{"compound": "(101) surface of α-cristobalite SiO₂ with a single-silanol density of 4.9 nm⁻²", "system": "O atom (in C2H7HfO2S; bonded to C and Hf; one of 2 alike) of the adsorbed product of the step O-Hf(OMe)3* + H2S → O-Hf(OMe)2(SH)* + MeOH (earlier: Hf(OMe)4 monomer binds at O-H and loses OMe as MeOH), adsorption density 0.61 nm⁻²", "method": "HSE06 ΔSCF on r²SCAN+rVV10 geometries", "remark": "not checked against measurements; the product may have lower forms", "EB(O 1s) − EB(O 1s of O bonded to C and Hf in Hf(OMe)4 gas) [eV]": 0.30}
{"compound": "amorphous SiO₂ layer between (001)-oriented TiN electrodes with an additional 1.7 oxygen atoms per square nanometre", "system": "O atom (bonded to 2 Si at 1.64 to 1.67 Å with an angle of 94°; 4.2 Å into the amorphous SiO2 from the electrode's outer plane) in a stack", "method": "PBEsol ΔSCF on r²SCAN geometries", "remark": "atoms' shifts narrowly missed their lab check; one small model of the interface; the shift's zero is unsure by a few tenths of an eV", "ΔEB(O 1s) relative to the a-SiO₂ average taken 3–5.5 Å from the metal electrode [eV]": -0.21, "initial-state shift of the oxygen 1s binding energy from its average in the amorphous SiO₂ at distances of 3 to 5.5 Å from the metal [eV]": -0.12, "final-state contribution to the O 1s core-level shift relative to the mean line in amorphous SiO₂ 3 to 5.5 Å from the metal [eV]": -0.09}